| Compound | Space group | Functional | Remark | Mixing energy relative to Ta5Pt and Ta5Ni in the Cmmm structure [meV atom⁻¹] |
|---|---|---|---|---|
| Ta10NiPt | C2/m, #12 | r²SCAN | doubtful: the cell and its end members may not have kept one structure | -0.601 |